DFT results

Q: What does PBE+D3(BJ) give for ordered BiSbSe1.5Te1.5 (C2/m)?
A: The average interlayer spacing is 9.695 angstrom.

Task: estimate the PBE+D3(BJ) result for a sheet of NbWTe4 (Cm) (2 layers).
Answer: theoretical energy gap 0.00 eV

Q: What does r2SCAN meta-GGA give for the point defect Cd_Au in Al7Au3Lu (R-3c) (1 out of 12)?
A: The DOS within ~0.4 eV of EF is 0.150 states/eV per atom.

Task: estimate the MEAM (force field) result for Fe3Mn (Pm-3m).
Answer: compression modulus 164 GPa

Task: estimate the DFT (PBEsol) result for a rocksalt ZrC(110) slab (9.9 Å thick).
Answer: surface energy per unit area 3.53 J/m^2
Measurements on ZrC (Fm-3m) find a mean surface energy of 0.9 J/m².

Q: What does r2SCAN meta-GGA give for a Ti2FeS4(001) slab (C2/m) (5.1 Å thick) (remark: doubtful: it includes the strain energy of another functional's geometry)?
A: The surface energy per unit area is 1.63 J/m^2.

Task: estimate the r2SCAN meta-GGA result for the neutral point defect v_K in ordered KTa0.5Nb0.5O3 (P4/mmm) (cell size N_atoms = 30).
Answer: net spin magnetization integrated over the cell 1 Bohr magnetons and largest local spin magnetic moment μ_spin 0.074 Bohr magnetons

Task: estimate the DFT-LDA result for a (111)-cut slab of CaF2 (thickness of about 9 Å, with substitution of the outermost F by Br).
Answer: VBM depth below vacuum 8.05 eV

Task: estimate the HSE06@PBE result for a HfSiO4(110) slab (I41/amd) (9.4 Å thick).
Answer: theoretical direct gap Eg,dir 6.171 eV

Task: estimate the PBE+D3(BJ) result for an atomically thin sheet of PdPtS4 (P2/m) (layer number N = 1).
Answer: electron affinity (EA) 5.16 eV

Task: estimate the DFT (PBEsol) result for the neutral point defect As_Pd in Pd2SrAs2 (I4/mmm) (25-atom supercell, referenced to the pure elements) (remark: doubtful: it includes the strain energy of another functional's geometry).
Answer: E_form 1.65 eV

Q: What does r²SCAN+rVV10 give for MoV2TaO6 (R3)?
A: The largest local spin magnetic moment μ_spin is 2.079 Bohr magnetons.